We ran r2SCAN+rVV10 on the reaction O-[C5H13O2Si]* + MoCl5 → O-MoCl4* + [C5H13O2Si]Cl at a full inhibitor layer of trimethoxy(propyl)silane (bound by Si(nPr)(OMe)3 + H* → SiC5H13O2* + CH4O; 2.8 per nm²) on amorphous SiO$_2$ film surface with an areal OH density of 4.1/nm² (in-plane cell area 1.45 nm²) (remark: not checked against measurements; one patch of a glass that a learned potential made; the separated products may be too high; the slab has a lower form) and found that its reaction energy (from the separated reactants to the separated products) is -0.26 eV.
We ran r2SCAN+rVV10 on SiHMe3 adsorbed on fluorinated β-Ga2O3(010), with 2.9 terminal F and 8.7 bridging F per nm² (undissociated, 0.73 molecules/nm²) (remark: the surface is metastable, as it has a lower form; at best metastable, as a reacted form is lower in r2SCAN+rVV10) and found that its net Bader charge on the adsorbate is 0.23 e and its vacuum level shift on adsorption is -0.97 eV.
We ran DD-RSH-CAM on Bi at the S position in molybdenite (MoS$_2$) in P6$_3$/mmc (remark: spin-orbit coupling matters here, and is left out; this method missed its lab check) and found that its transition level above valence band (0/-1) is 0.23 eV and its transition level below conduction band (0/-1) is 1.24 eV.
When the reaction Sn* + F* + HI(g) → SnI* + HF(g) at a top Sn atom (originally bonded to 6 F) on SnF4(001) (1.65 nm² cell) is calculated with r2SCAN+rVV10 (remark: not checked against measurements), the reaction energy of the ligand's uptake is -0.63 eV.
When a rutile (001) TiO$_2$/SiO$_2$ SL (sublayers of 2 and 1 cation planes, stress-free P21/c structure, axes as in undistorted rutile, ordered a ≤ b) is calculated with DFT-LDA (remark: the same calculation in PBEsol on the r2SCAN+rVV10 structure missed its lab check), the optical permittivity along a is 6.11, the optical permittivity along b is 6.10 and the optical permittivity along c is 7.15.
We ran scalar-relativistic ωB97M-V on the bromine–strontium neutral-atom pair in isolation (lowest state found, E(AB) − E(A) − E(B)) (remark: not checked against measurements) and found that its interaction energy (1.3 Å apart) is 59.90 eV, its interaction energy (1.4 Å apart) is 41.73 eV, its interaction energy (1.5 Å apart) is 29.16 eV, its interaction energy (1.6 Å apart) is 19.76 eV, its interaction energy (1.8 Å apart) is 7.915 eV and its interaction energy (2 Å apart) is 1.674 eV.
When LaNiP in P6$_3$/mmc (structure optimized with r2SCAN) is calculated with HSE06 hybrid DFT, the ballistic conductance per area (across the (0001) plane) is 0.148 ×10¹⁵ S/m², the ballistic conductance per area (across the (10-10) plane) is 0.238 ×10¹⁵ S/m², the ballistic conductance per area (across the (11-20) plane) is 0.238 ×10¹⁵ S/m² and the ballistic conductance per area (across the (10-11) plane) is 0.235 ×10¹⁵ S/m².
When the formation of Mo(SiH$_3$O)(OH)Cl$_2$ from MoO$_2$Cl$_2$ and SiH$_4$ via gas-phase addition is calculated with ωB97X-D3(BJ), the reaction entropy at 298 K and 1 bar is -105.8 J/(mol K) and the zero-point contribution to the reaction enthalpy is 12.6 kJ/mol.
When an ordered monolayer of the carboxylic acid C7H6O2 (R-COOH → RCOO* + ½ H2, R = phenyl) on Co(0001) (clean surface) (areal density 4.76 nm⁻², 2-molecule supercell) is calculated with BEEF-vdW on rev-vdW-DF2 geometries (remark: not checked against measurements; uncertain by about 0.2 μB), the change in the ferromagnetic slab's spin moment on coating is 0.0 μB per molecule.
We ran PBE0-D3(BJ)//ωB97X-D3(BJ) on the gas-phase dissociation GeF2Br → GeFBr + F (remark: not checked against measurements) and found that its bond dissociation energy at 0 K is 3.09 eV.
When the gas-phase ion-pair formation e⁻ + Si(NMe2)3(OEt) → Si(NMe2)2(OEt)⁺ + NMe2⁻ + e⁻ is calculated with r2SCAN-D4//ωB97X-D3(BJ) (remark: not checked against measurements), the thermochemical threshold energy at 0 K is 8.82 eV.
We ran r2SCAN+rVV10 on the reaction S(g) → S(surface) on Ni(111) surface carrying 4.8 adsorbed sulfur atoms per nm², with no termination before adsorption (0.62 nm² slab cell) (remark: this method missed its lab check) and found that its mean reaction energy (from zero up to this coverage) is -5.32 eV.
We ran B2GP-PLYP-D3(BJ)//ωB97X-D3(BJ) on the gas-phase dissociative electron attachment e⁻ + InMe(O2CH) → InMe⁻ + O2CH (remark: not checked against measurements) and found that its thermochemical threshold energy at 0 K is 2.99 eV.
When the mean line of the regular W atoms inside the electrode in a stack of amorphous Al2O3 between W(110) electrodes with 6.2 more O per nm² is calculated with PBEsol on r2SCAN geometries (remark: one small model of the interface; the stack has a lower, rebuilt form), the standard deviation over atoms of the initial-state W 4f shift is 0.02 eV.
When Zn at an interstitial site in alpha-Si$_3$N$_4$ is calculated with r2SCAN meta-GGA, the Bader charge of the Zn atom (defect charge +2) is 1.21 e, the Bader charge of the Zn atom (defect charge +1) is 0.66 e and the Bader charge of the Zn atom (defect charge 0) is 0.10 e.
When the reaction Si2H6(g) → SiH3* + SiH3* (dissociative adsorption) at the two atoms of one dimer (bare Ge and bare Ge) on 2×1-reconstructed Si(001), otherwise H-terminated (in-plane supercell area 2.36 nm²) is calculated with transition-state theory on ωB97M-V//r2SCAN+rVV10 (remark: r2SCAN+rVV10 missed its lab check on barriers), the log10 of the rate constant of crossing the barrier in s⁻¹ (from the adsorbed state, 800 °C) is 7.7 and the log10 of the rate constant of crossing the barrier in s⁻¹ (from the adsorbed state, 1000 °C) is 8.4.